Computed values

## In-Ga-O in the amorphous phase (In:Ga at. ratio 3:1), O atom (bonded to 2 In and 1 Ga; 2.28 Å from the defect) at an O vacancy (charge +2; the missing O was bonded to 3 In and 1 Ga; nearest metals In at 2.0 Å, In at 2.0 Å, Ga at 2.2 Å, In at 2.6 Å and Ga at 3.7 Å)
HSE06 on r2SCAN geometries results
remark: such values missed their lab check; a learned potential made the glass
¹⁷O quadrupolar coupling constant C_Q: 6.47 MHz

## In-Ga-Zn oxide (amorphous, 1:3:6 metal atomic ratio), O atom (bonded to 1 Ga and 3 Zn; 2.93 Å from the defect) at an O vacancy holding two H (charge 0; as two H on metals; the missing O was bonded to 1 Ga and 3 Zn; nearest metals Ga at 1.6 Å, Zn at 2.1 Å, Zn at 2.2 Å, Zn at 2.7 Å and Zn at 3.4 Å)
LAK on r2SCAN geometries results
remark: such values missed their lab check; a learned potential made the glass
¹⁷O quadrupolar coupling constant C_Q: -2.58 MHz

## the reaction Al(CH3)2Cl* → Al(CH3)2* + Cl* on Al-terminated RuAl(100) precovered with 2.5 (EtCp) per nm², 1.61 nm² cell
optB88-vdW//rev-vdW-DF2 results
remark: the same calculation in rev-vdW-DF2 missed its lab check on clean surfaces' barriers; the saddle has no imaginary mode on a rigid slab; the layer rearranges into a higher form than its reference, and a lower one may exist; the search may have missed a lower arrangement of the layer; any barrier to entering the layer is left out
energy of the activated complex relative to the reactant in the gas phase: -0.62 eV

## hydrolytic cleavage of the hafnium–oxygen bond of the HfO2 model compound Hf(OH)3-OHf(OH)3 by H3O⁺ in aqueous acid, hydrolysis in 1 M etchant with 2 extra explicit solvent waters
r2SCAN-D4/SMD//B3LYP-D4 results
remark: this method missed its lab check; includes the metal's uptake of water; the metal may hold too few waters; forms with a further bridge, which can be much lower, were left out
G_rel of the reactant complex (RC) at 25 °C, with the infinitely separated reactants set to zero: -102.3 kJ mol⁻¹
transition-state Gibbs energy with respect to the separated reactants (Hf–O scission, 25 °C): -49.4 kJ mol⁻¹
G(product complex) − G(separated reactants) at 25 °C: -60.4 kJ mol⁻¹

## gaseous GaCl3(py), name: trichloro(pyridine)gallium
binary-encounter-Bethe (BEB) theory on G0W0 levels//ωB97X-D3(BJ) results
remark: not checked against measurements
total ionisation cross section σ_ion for 100 eV electrons: 24.5 Å²
total ionisation cross section σ_ion for 200 eV electrons: 19.6 Å²
total ionisation cross section σ_ion for 500 eV electrons: 11.7 Å²
total ionisation cross section σ_ion for 1000 eV electrons: 7.20 Å²

## cubic boron nitride [F-43m, No. 216], vacancy-Mg pair (VN–MgB), most favourable atomic arrangement for each defect charge
DFT-HSE06 results
remark: not checked against measurements
E_f(strained) − E_f(unstrained) for q = +1 at E_F = E_VBM, hydrostatic ΔV/V_0 = -1.5%: 289 meV
E_f(strained) − E_f(unstrained) for q = +1 at E_F = E_VBM, hydrostatic ΔV/V_0 = +1.5%: -292 meV
E_f(ε) − E_f(0) for charge state q = +1 with E_F at the VBM, biaxial strain ε = -2% in the (001) plane, most favorable orientation: 636 meV
E_f(ε) − E_f(0) for charge state q = +1 with E_F at the VBM, biaxial strain ε = +2% in the (001) plane, most favorable orientation: -486 meV
formation enthalpy change of the defect in charge state +1 with uniaxial loading along [110] to -1% strain, preferred orientation, Fermi energy at the valence-band edge: 162 meV
formation enthalpy change of the defect in charge state +1 with uniaxial loading along [110] to +1% strain, preferred orientation, Fermi energy at the valence-band edge: -155 meV

## (0001) surface of β-Si3N4 terminated by OH (6.0 nm⁻²) and NH (6.0 nm⁻²), etch step (*N)2(*NH)Si(OH) + HF(g) + HF(g) → (*N)(*NH)SiF(OH) + *NH + HF(g) (HF breaking the Si-N back bond (to *N), with a second HF as the proton's relay), 1.50 nm² surface cell
HSE06-D3(BJ)//r2SCAN+rVV10 with a ωB97M-V cluster correction results
remark: r2SCAN+rVV10 missed its lab check on barriers; a higher saddle may lie on the way; the saddle may be that of another motion; the surface is metastable, as it has a lower form
E_a (from the adsorbed state): 1.30 eV
energy of the transition state with respect to the infinitely separated reactants: 0.23 eV
backward activation energy E_a,b (adsorbed products as reference): 0.77 eV

## bixbyite indium oxide [Ia-3, No. 206], Co on the In site (CoIn), charge -1, spin 3/2, on the In site with 6 O at a mean 2.19 Å, about C2 symmetry, nucleus: O with 3 In at 2.11 to 2.19 Å and 1 Co at 2.21 Å, 2.21 Å from the atom with the most spin, mean of 2 alike
DFT-HSE06 results
PAW-sphere p spin population of the atom: 0.024 electrons